DFT results

Crystal  Symmetry  System  Method  Outward displacement from the bulk position normal to the vicinal surface [Å]  Mean signed deviation of bond lengths from their bulk values [%]
nickel monoaluminide  Pm-3m, no. 221  step along [010] on the Al-terminated (100) surface, (201) vicinal, 5.7 Å terraces, step height 1 layer, no reconstruction, 2nd-lowest-energy edge termination (PBEsol, midpoint μ), min. CN = 6 at Al, Al excess 0.5 atoms/period vs bulk + terraces, reported site: Al with CN = 9 (r_cut = 2.98 Å)  GGA-PBEsol  0.00  0.9
NiSi2  -  B step (close-packed, with a triangular microfacet) on the (111) surface, fluorite structure, unreconstructed, terrace ending in a whole Si-Ni-Si layer, one layer high, from the vicinal (553) surface with terraces 14.3 Å wide, third lowest-energy edge termination in PBEsol at midway chemical potentials, whose least coordinated atom is Si with 4 neighbours, with 1 more Si atom per period than the crystal and its terraces would have, for the Si atom with 4 neighbours within 2.80 Å  GGA-PBEsol  -0.03  -4.3